r²SCAN-D4//ωB97X-D3(BJ) gives gaseous Hf(MeCp)⁻ (triplet, anion of: (methylcyclopentadienyl)hafnium) (remark: a ground state's spin is unsure; more diffuse functions might bind the anion more) an E_el(S = 0) − E_el(S = 1) of 0.32 eV.
B2GP-PLYP-D3(BJ)//ωB97X-D3(BJ) gives gaseous Zr(NEtMe)⁻ (triplet, anion of: (ethylmethylamido)zirconium) (remark: the singlet is spin-contaminated, so the true gap is probably about twice this; spin-contaminated; an electronic state is unsure) an E_el(S = 0) − E_el(S = 1) of 0.24 eV.
PBE0-D3(BJ)//ωB97X-D3(BJ) predicts that gaseous Rh(OH)2⁻ (triplet, anion of: dihydroxorhodium) (remark: the singlet is spin-contaminated, so the true gap is probably about twice this) has an E_el(S = 0) − E_el(S = 1) of 0.30 eV.
B2GP-PLYP-D3(BJ)//ωB97X-D3(BJ) predicts that gaseous V(O)H2⁻ (triplet, anion of: dihydridooxovanadium) (remark: the singlet is spin-contaminated, so the true gap is probably about twice this) has an E_el(S = 0) − E_el(S = 1) of 0.34 eV.
B2GP-PLYP-D3(BJ)//ωB97X-D3(BJ) predicts that gaseous ScCp (name: (cyclopentadienyl)scandium) (remark: the singlet is spin-contaminated, so the true gap is probably about twice this) has an E_el(S = 0) − E_el(S = 1) of 0.14 eV.
r²SCAN-D4//ωB97X-D3(BJ) gives gaseous MoCl3⁺ (triplet, cation of: molybdenum trichloride) (remark: the singlet is spin-contaminated, so the true gap may differ much) an E_el(S = 0) − E_el(S = 1) of 0.22 eV.
ωB97M-V//ωB97X-D3(BJ) predicts that gaseous RuMe(CO)⁻ (triplet, anion of: carbonyl(methyl)ruthenium) (remark: a ground state's spin is unsure) has an E_el(S = 0) − E_el(S = 1) of 0.26 eV.
B2GP-PLYP-D3(BJ)//ωB97X-D3(BJ) gives gaseous MoOBr⁻ (triplet, anion of: bromooxomolybdenum) (remark: the singlet is spin-contaminated, so the true gap is probably about twice this; a ground state's spin is unsure) an E_el(S = 0) − E_el(S = 1) of 0.31 eV.
r²SCAN-D4//ωB97X-D3(BJ) gives gaseous PtF4 (name: platinum tetrafluoride) (remark: the singlet is spin-contaminated, so the true gap is probably about twice this) an E_el(S = 0) − E_el(S = 1) of 0.17 eV.
ωB97M-V//ωB97X-D3(BJ) gives gaseous CrOBr2 (name: dibromooxochromium) (remark: the singlet is spin-contaminated, so the true gap is probably about twice this) an E_el(S = 0) − E_el(S = 1) of 0.45 eV.
PBE0-D3(BJ)//ωB97X-D3(BJ) gives gaseous V(NH2)4⁻ (triplet, anion of: tetraamidovanadium) (remark: the singlet is spin-contaminated, so the true gap is probably about twice this) an E_el(S = 0) − E_el(S = 1) of 0.53 eV.
r²SCAN-D4//ωB97X-D3(BJ) gives gaseous TaCl(NMe2)⁺ (triplet, cation of: chloro(dimethylamido)tantalum) (remark: the singlet is spin-contaminated, so the true gap may differ much; a ground state's spin is unsure) an E_el(S = 0) − E_el(S = 1) of 0.09 eV.